Calculated properties

- In9Ga3SbSe11 (Cm), close pair: HSE06+D3(BJ) calculated width of the largest electronic gap close to E_F 1.052 eV, calculated ε(lowest unoccupied) − ε(highest occupied) 1.052 eV
- Ti5Si3 (P63/mcm), Ag substituting for Ti (8-fold site), 1 in 30: r2SCAN+SOC density of states N(E) averaged over approximately E_F ± 0.4 eV 0.660 states/eV per atom